Computed values

PdCo4Sc5 (110) (P4/mmm, tetragonal), 6.5 Å slab by PBEsol → density of states within about 0.2 eV of the Fermi level 0.927 states/eV per atom
PtTe (10-10) (P63/mmc, hexagonal), 14.6 Å slab by PBEsol → density of states within about 0.2 eV of the Fermi level 0.551 states/eV per atom
CaCuZnAl (R3m) by HSE06 → density of states within about 0.2 eV of the Fermi level 0.340 states/eV per atom, mean Fermi velocity 7.948 10⁵ m/s
Ni5HfSc4 (101) (P4/mmm, tetragonal), 9.2 Å slab by HSE06 → density of states within about 0.2 eV of the Fermi level 0.452 states/eV per atom
MgSc4Al5 (P4/mmm), (101) surface, 12.5 Å film by HSE06 → density of states within about 0.2 eV of the Fermi level 0.448 states/eV per atom
Co6TaSi6 (10-11) (P6/mmm, hexagonal), 10.9 Å slab by BEEF-vdW → density of states within about 0.2 eV of the Fermi level 0.621 states/eV per atom
Al4CoRhRu2 (11-20) (R3m, rhombohedral), 8.3 Å slab by r2SCAN-L → density of states within about 0.2 eV of the Fermi level 0.661 states/eV per atom
IrRh3 (I4/mmm), (100) surface, 3.8 Å film by HSE06 → density of states within about 0.2 eV of the Fermi level 0.927 states/eV per atom